Computed values

## Hf2CAs [P63/mmc]
r2SCAN results
band center ε_4p − E_F of occupied As states: -3.21 eV

## mercury uranium iodide (HgU2I6) [P-31m]
r2SCAN+rVV10 results
μ_U: 2.84 μB

## Rb2KOBr [P4/mmm]
r2SCAN+rVV10 results
distance between the nearest potassium and oxygen atoms: 2.57 Å
distance between the nearest rubidium and oxygen atoms: 2.72 Å
distance between the nearest rubidium and bromine atoms: 3.74 Å

## scandium monosilicide [Cmcm]
r2SCAN results
CIELAB lightness: 72
CIELAB a*: -2
color parameter b*: -1
chroma in the CIE L*a*b* colour space: 2

## yttrium vanadium oxide (Y2V2O7) [P-1]
r2SCAN+U results
effective mass of electrons: 7.50 m_e

## Ca-Pt-Zn compound CaPtZn2 [Cmcm]
r2SCAN results
incompressibility: 58 GPa

## calcium cadmium fluoride (Ca4CdF10) [R-3m]
r2SCAN results
distance between the nearest cadmium and fluorine atoms: 2.33 Å
distance between the nearest calcium and fluorine atoms: 2.35 Å

## Ca-Mg-In compound Ca2Mg15In2 [R-3m]
r2SCAN results
bare Drude plasma energy: 3.57 eV
minimum Drude plasma frequency over polarization directions: 3.38 eV
first (lowest) plasmon energy: 10.67 eV
negative of the ratio of the real to the imaginary part of the permittivity at 633 nm: 1.4
solar absorptance at zero transmittance: 20 %
VLT (10 nm film): 20 %